Computed values

Task: estimate the r²SCAN+rVV10 result for the (100) surface of CuScSe2 in I-42d.
Answer: ionization potential (IP) 5.6 eV